Computed values

PBEsol gives K<sub>2</sub>NbRuO<sub>6</sub> (potassium niobium ruthenium oxide) (Fm-3m) a Poisson's ratio ν<sub>H</sub> in the Hill approximation of 0.246, a polycrystalline longitudinal sound velocity of 8.287 km s⁻¹, a polycrystalline transverse sound velocity of 4.812 km s⁻¹ and a Debye temperature (elastic) of 694.0 K. PBEsol gives TaRu<sub>4</sub>Au intermetallic (F-43m) (on the lattice of TaFe4Au) a Poisson's ratio ν<sub>H</sub> in the Hill approximation of 0.375, a polycrystalline longitudinal sound velocity of 6.863 km s⁻¹, a polycrystalline transverse sound velocity of 3.069 km s⁻¹ and a Debye temperature (elastic) of 444.0 K. SG4 predicts that Hf<sub>3</sub>Al intermetallic (Pm-3n) has a Poisson's ratio ν<sub>H</sub> in the Hill approximation of 0.274, a polycrystalline longitudinal sound velocity of 4.111 km s⁻¹, a polycrystalline transverse sound velocity of 2.294 km s⁻¹ and a Debye temperature (elastic) of 280.0 K. r2SCAN gives KZnCl<sub>3</sub> (potassium zinc chloride) (Pm-3m) a Poisson's ratio ν<sub>H</sub> in the Hill approximation of 0.287, a polycrystalline longitudinal sound velocity of 4.858 km s⁻¹, a polycrystalline transverse sound velocity of 2.653 km s⁻¹ and a Debye temperature (elastic) of 307.3 K. GAM gives ScP (Fm-3m) (on the lattice of GaP) a Poisson's ratio ν<sub>H</sub> in the Hill approximation of 0.258, a polycrystalline longitudinal sound velocity of 7.659 km s⁻¹, a polycrystalline transverse sound velocity of 4.373 km s⁻¹ and a Debye temperature (elastic) of 561.9 K. PBEsol predicts that LaFe intermetallic (Cmcm) (remark: doubtful: it relaxed to a cell whose proportions differ from the given one's by over 8%) has a Poisson's ratio ν<sub>H</sub> in the Hill approximation of 0.361, a polycrystalline longitudinal sound velocity of 3.022 km s⁻¹, a polycrystalline transverse sound velocity of 1.408 km s⁻¹ and a Debye temperature (elastic) of 168.1 K. PBEsol gives HfAuCuIn intermetallic (F-43m) (on the lattice of HfPdCuIn) a Poisson's ratio ν<sub>H</sub> in the Hill approximation of 0.389. WC gives K<sub>2</sub>TaBr<sub>6</sub> (potassium tantalum bromide) (Fm-3m) a Poisson's ratio ν<sub>H</sub> in the Hill approximation of 0.283, a polycrystalline longitudinal sound velocity of 2.484 km s⁻¹, a polycrystalline transverse sound velocity of 1.366 km s⁻¹ and a Debye temperature (elastic) of 145.3 K. PBEsol predicts that ScSeO (P-1) has a Poisson's ratio ν<sub>H</sub> in the Hill approximation of 0.157, a polycrystalline transverse sound velocity of 2.686 km s⁻¹ and a Debye temperature (elastic) of 343.5 K. PBEsol gives TiBi (P213) (on the lattice of ZrBi) a Poisson's ratio ν<sub>H</sub> in the Hill approximation of 0.298, a polycrystalline longitudinal sound velocity of 3.079 km s⁻¹, a polycrystalline transverse sound velocity of 1.653 km s⁻¹ and a Debye temperature (elastic) of 191.1 K. PBEsol predicts that Ti<sub>3</sub>Ge (titanium germanide) (Pm-3n) has a Poisson's ratio ν<sub>H</sub> in the Hill approximation of 0.309, a polycrystalline longitudinal sound velocity of 6.080 km s⁻¹, a polycrystalline transverse sound velocity of 3.196 km s⁻¹ and a Debye temperature (elastic) of 426.9 K. PBEsol gives TaMoCo intermetallic (I4mm) a Poisson's ratio ν<sub>H</sub> in the Hill approximation of 0.404. r2SCAN predicts that Ta<sub>6</sub>NiAl intermetallic (Pm-3) has a Poisson's ratio ν<sub>H</sub> in the Hill approximation of 0.305, a polycrystalline longitudinal sound velocity of 4.689 km s⁻¹, a polycrystalline transverse sound velocity of 2.485 km s⁻¹ and a Debye temperature (elastic) of 323.0 K. PBEsol predicts that MnPb2 (I4/mcm) (remark: not the ground state) has a Poisson's ratio ν<sub>H</sub> in the Hill approximation of 0.256, a polycrystalline longitudinal sound velocity of 2.635 km s⁻¹, a polycrystalline transverse sound velocity of 1.509 km s⁻¹ and a Debye temperature (elastic) of 177.1 K. PBEsol predicts that ThRhAs (thorium rhodium arsenide) (F-43m) has a Poisson's ratio ν<sub>H</sub> in the Hill approximation of 0.388, a polycrystalline longitudinal sound velocity of 4.166 km s⁻¹, a polycrystalline transverse sound velocity of 1.783 km s⁻¹ and a Debye temperature (elastic) of 213.2 K. r2SCAN predicts that KNiCl3 (Pm-3m) (remark: not the ground state; doubtful) has a Poisson's ratio ν<sub>H</sub> in the Hill approximation of 0.268, a polycrystalline longitudinal sound velocity of 5.224 km s⁻¹, a polycrystalline transverse sound velocity of 2.943 km s⁻¹ and a Debye temperature (elastic) of 353.1 K.